Compound  Symmetry  Method  Remark  E_mix (ref. Na₂SrCdSb₂ and Na₂BaCdSb₂, both Pmc21) [meV atom⁻¹]
ordered Na₂Ba₀.₅Sr₀.₅CdSb₂  Pm  PW91  doubtful: it includes the strain energy of another functional's geometry  1.366